When 4H-zinc monoselenide (started as P63mc (form 2)) is calculated with DFT-LDA (remark: doubtful: it includes the strain energy of another functional's geometry), the relative energy E_rel vs. the P63mc (form 1) polymorph is 1.18 meV atom⁻¹.
When ZnTe (zinc telluride) in P6₃mc (started as P63mc (form 2)) is calculated with bond-order (force field), the relative energy E_rel vs. the P63mc (form 1) polymorph is 0.040 meV atom⁻¹.